First-principles data

Within r2SCAN+rVV10, the reaction N-H* + TiI4 → N-TiI3* + HI (first ligand exchange) on TiN(111), with a full layer of NH in the places of the next N (0.93 nm² cell) (remark: not checked against measurements) is found to have an energy change on going from the separated reactants to the separated products of -0.53 eV and an E(separated products, best site found) − E(separated reactants) of -1.21 eV.

the vapor-phase oxidative insertion of the acetylacetonate complex Rh(acac) into HBr yielding RhH(acac)Br (acac: acetylacetonate) was studied in ωB97M-V//ωB97X-D3(BJ) (remark: this method missed its lab check on transition metals' reaction enthalpies; a ground state's spin is unsure), where its enthalpy change of the reaction at 298 K equals -163.1 kJ mol⁻¹, its reaction Gibbs free energy (T = 100 °C, p = 1 bar) equals -104.5 kJ mol⁻¹, its reaction Gibbs free energy (T = 200 °C, p = 1 bar) equals -88.3 kJ mol⁻¹, its reaction Gibbs free energy (T = 300 °C, p = 1 bar) equals -72.1 kJ mol⁻¹ and its reaction Gibbs free energy (T = 400 °C, p = 1 bar) equals -55.9 kJ mol⁻¹.